{"formula": "SnMgF₆", "sg": "No. 148", "case": "(11-20)-oriented surface, slab thickness = 13.3 Å", "xc": "OFR2", "electron affinity (EA) [eV]": 4.41}
{"formula": "Zr2PdAl2", "sg": "P4/mbm", "xc": "OFR2", "remark": "doubtful: it includes the strain energy of another functional's geometry", "formation enthalpy [eV atom⁻¹]": -0.64}
{"formula": "Mo₂ZrN₃", "sg": "No. 193", "xc": "BLYP", "electronic DOS in a window of about ±0.4 eV centered on the Fermi energy [states/eV per atom]": 0.470}
{"formula": "Ir₅Mg₂B₂As", "sg": "No. 127", "case": "Ga atom occupying a B lattice site (Ga_B), site fraction 1/12", "xc": "rev-vdW-DF2", "electronic DOS in a window of about ±0.4 eV centered on the Fermi energy [states/eV per atom]": 0.311}